Simulation summary

- BHOC(CF3)(CHC(CF3)(O)) adsorbed on Ir(100): r²SCAN+rVV10//rev-vdW-DF2 (remark: the same calculation in rev-vdW-DF2 missed its lab check) ΔE_f (references: BH3(g), H2O(g), CH4(g), HF(g), H2(g)) 5.78 eV
- C on Si's site near the interface of nitrided SiO2 on the polar faces of 4H-SiC, 1.1 Å into the 4H-SiC from interface 2, the C face, (000-1), of 4H-SiC against nitrided SiO2, at a site bonded to 2 C + 2 N, Fermi level at the VBM of 4H-SiC, against graphite and Si: DFT (r2SCAN) (remark: one site in one model; not checked against measurements) formation energy (q = -1) 6.27 eV, formation energy (q = -2) 8.29 eV, formation energy (q = -3) 11.79 eV